Calculated properties

PET-MAD-S 1.6 (machine-learned potential) predicts that NbRe₃S₄Te₄ in R3m has a shear modulus (Hill average) of 25.77 GPa, a Young's modulus (Hill average) of 68.08 GPa, an elastic constant C11 of 116.0 GPa, an elastic constant C12 of 55.44 GPa, an elastic constant C13 of 36.50 GPa and an elastic constant C33 of 90.30 GPa.
PET-OMat-S (machine-learned potential) gives AlAsGaN in Pm a shear modulus (Hill average) of 43.62 GPa, a Young's modulus (Hill average) of 109.4 GPa, a Poisson's ratio (Hill average) of 0.254, a longitudinal speed of sound in a polycrystal of 5.401 km/s, a transverse speed of sound in a polycrystal of 3.103 km/s and an elastic Debye temperature of 398.9 K.
SevenNet-l3i5 (machine-learned potential) gives Ba₃O₉Ru₂Sn in Cmmm a shear modulus (Hill average) of 74.34 GPa, a Young's modulus (Hill average) of 192.1 GPa, a Poisson's ratio (Hill average) of 0.292, a longitudinal speed of sound in a polycrystal of 6.021 km/s, a transverse speed of sound in a polycrystal of 3.262 km/s and an elastic Debye temperature of 450.8 K.
PET-OMat-S (machine-learned potential) predicts that GeRu₂Si in P4/mmm has a shear modulus (Hill average) of 95.28 GPa, a Young's modulus (Hill average) of 250.7 GPa, an elastic constant C11 of 439.7 GPa, an elastic constant C12 of 117.4 GPa, an elastic constant C13 of 126.1 GPa and an elastic constant C33 of 418.5 GPa.
PBEsol gives GaAlPN in Pmm2 a shear modulus (Hill average) of 64.26 GPa, a Young's modulus (Hill average) of 163.9 GPa, a Poisson's ratio (Hill average) of 0.275, a Vickers hardness (empirical estimate) of 9.703 GPa, a longitudinal speed of sound in a polycrystal of 7.284 km/s and a transverse speed of sound in a polycrystal of 4.058 km/s.
PBE gives CaHf₂O₆Sr in P4/mmm (under 3 GPa) a shear modulus (Hill average) of 95.70 GPa, a Young's modulus (Hill average) of 243.4 GPa, an elastic constant C11 of 374.8 GPa, an elastic constant C12 of 80.45 GPa and an elastic constant C13 of 78.52 GPa.
Stillinger-Weber (force field) gives CdHg₅S₆ in Pm a shear modulus (Hill average) of 26.73 GPa, a Young's modulus (Hill average) of 70.80 GPa, a Poisson's ratio (Hill average) of 0.325, a longitudinal speed of sound in a polycrystal of 3.776 km/s, a transverse speed of sound in a polycrystal of 1.925 km/s and an elastic Debye temperature of 219.3 K.
PBE gives CaAl2Si2-type As₂BaCd₂ in P3̄m1 a shear modulus (Hill average) of 26.06 GPa, a Young's modulus (Hill average) of 65.45 GPa, an elastic constant C11 of 85.53 GPa, an elastic constant C12 of 25.71 GPa, an elastic constant C13 of 25.60 GPa and an elastic constant C33 of 77.23 GPa.